DFT results

Calculations on the etch step (*O)3SiF + HF(g) + NH3(g) → (*O)2SiF2 + *OH + NH3(g) (HF breaking the Si-O back bond, with NH3 as the proton's relay) on α-SiO2 (quartz) (10-10) with 7.6 vicinal Si–OH per nm² (1.31 nm² cell) with r²SCAN+rVV10 (remark: this method missed its lab check on barriers; a higher saddle may lie on the way; the reference surface relaxed to a lower form) yield a transition-state energy (relative to the separated reactants) of -0.35 eV and a reverse barrier (from an intermediate) of 0.08 eV.